Simulation summary

Formula	Symmetry	Case	Method	Remark	Result
SOCl2/Si(100)-(2×1)-Cl (one Cl bonded to each dimer atom)	-	coverage 0.85 per nm², intact	HSE06-D3//r²SCAN+rVV10	not checked against measurements; at best metastable, as a reacted form is lower in r2SCAN+rVV10	adsorption energy E_ads (negative = exothermic) -0.34 eV
the reaction CCHCHCHC* → CHCHCHC* + C* on Ru(0001)	-	-	optB88-vdW//rev-vdW-DF2	not checked against measurements	reaction energy with each species adsorbed separately 0.41 eV
interstitial hydrogen in low-density amorphous InGaZnO4 (4.75 g/cm³)	-	charge 0, with H bonded to In at 1.85 Å, and 2.55 Å from the nearest O	r2SCAN meta-GGA	a learned potential made the glass	Bader charge of H -0.12 e
zincblende InP	F-43m, No. 216	Ba substituting for In (Ba_In)	HSE06 hybrid DFT	-	nearest-neighbour Ba–P distance, charge state +1 2.96 Å; off-center distance of the Ba dopant, charge state +1 1.19 Å; nearest-neighbour Ba–P distance, charge state 0 2.88 Å; off-center distance of the Ba dopant, charge state 0 1.02 Å; nearest-neighbour Ba–P distance, charge state -1 2.90 Å; off-center distance of the Ba dopant, charge state -1 0.84 Å
amorphous SiO2 with 4.1 OH/nm²	-	reaction [C5H9O2]* + Ru(EtCp)2 → EtCp* + [C5H9O2]Ru(EtCp) (Ru(EtCp)2 = bis(ethylcyclopentadienyl)ruthenium) at a full inhibitor layer of pivalic acid (bound by tBuCOOH + OH* → C5H9O2* + H2O; 2.8 per nm²), less one molecule per cell,, 1.45 nm² cell	r²SCAN+rVV10	not checked against measurements; from a constrained structure, not a true saddle; one patch of a glass that a learned potential made; the slab has a lower form	ΔETS (vs. separated reactants) 4.18 eV; activation barrier relative to the adsorbed state 5.14 eV
SiO2 (amorphous, Si:OH = 6:1, model formula Si36O75H6)	-	reaction Si-O + HCl → Si-Cl + H-O of one molecule with one Si-O bond, at one 1.64 Å bond picked for a low transition state, with the attacked Si bonded to 4 O, and the leaving O to 2 Si at an angle of 125° to the bond, with the molecule beside it, before it reacts	r²SCAN+rVV10	the glass is a bond-switching model	atoms-in-molecules (AIM) charge on the Si undergoing attack 3.27 e; leaving O Bader charge -1.62 e; Bader charge of the chlorine from the molecule -0.33 e; Bader effective charge of the H atom that undergoes transfer 0.33 e
bimolecular oxidative-addition reaction between Co(CO)3(g) and HCl(g) producing CoHCl(CO)3(g)	-	-	PW6B95-D3(BJ)//ωB97X-D3(BJ)	the same calculation in ωB97M-V missed its lab check on activation energies	ΔH‡ (298 K, doublet path, vs. separated reactants) -4.7 kJ mol⁻¹
Al_Cu in a-Cu50Zr50	-	mean over sites	r2SCAN meta-GGA	not checked against measurements; a learned potential made the glass; some hops end in hardly any well; only 2 sites gave a value; sites were chosen for an easy hop of the host's atom	hopping barrier to a neighbouring vacant Cu site 1.50 eV
Ir(111), with a quarter layer of O in fcc hollows (2×2)	-	etch step HCl(g) → Cl (on 1 Ir) + H (on 1 O) (HCl splitting its H-Cl bond, starting over Ir and O), 1.02 nm² cell	r²SCAN+rVV10	not checked against measurements; no saddle was found	ETS − EIS 0.00 eV
MoSi2-type TaNi2	-	r2SCAN structure	LAK + Boltzmann transport with a constant relaxation time	the same calculation in r2SCAN missed its lab check on Hall coefficients for a constant mean free path; the lattice has imaginary phonons at 295 K in one or more functionals	295 K ordinary Hall coeff. (low field, B along a, − for electrons, + for holes) 2.65 ×10⁻¹⁰ m³/C; low-field ordinary Hall coefficient RH at 295 K for B ∥ c 2.10 ×10⁻¹⁰ m³/C; direction-averaged ordinary low-field Hall coefficient RH at 295 K (negative for electrons) 2.47 ×10⁻¹⁰ m³/C
Hf adatom on free-standing 1L 1H-MoS2 with a V_Mo + 3V_S defect complex of adjacent sites, cut from the upper face	-	where it lands from above, in a periodic sheet of 77 atoms	HSE06+rVV10 on r²SCAN+rVV10 geometries	-	E_HOMO vs. vacuum level on the side with the atom -6.25 eV; LUMO energy referenced to vacuum at the atom-bearing face -5.54 eV
bimolecular gas-phase exchange NbF5 + TiCl4 → NbClF4 + TiCl3F	-	-	ωB97M-V//ωB97X-D3(BJ)	not checked against measurements	heat of reaction ΔH at 298 K 3.8 kJ mol⁻¹; Gibbs free energy of reaction at 100 °C and 1 bar -3.7 kJ mol⁻¹; Gibbs free energy of reaction at 200 °C and 1 bar -5.8 kJ mol⁻¹; Gibbs free energy of reaction at 300 °C and 1 bar -7.9 kJ mol⁻¹; Gibbs free energy of reaction at 400 °C and 1 bar -10.0 kJ mol⁻¹